Calculated properties

ωB97M-V without VV10//ωB97X-D3(BJ) predicts that gaseous SnH2(NMe2)2 (name: bis(dimethylamido)dihydridotin) (remark: not checked against measurements) has an electronic contribution to the mean static polarizability of 16.5 Å^3.